Calculated properties

| compound | symmetry | system | functional | distance from the Si atom to its nearest neighbour, Al (charge +2) [Å] | distance from the Si atom to its nearest neighbour, Al (charge 0) [Å] |
|---|---|---|---|---|---|
| Al2SbAs | P-4m2 | interstitial Si, an ordered alloy | DFT-HSE06 | 2.79 | 2.32 |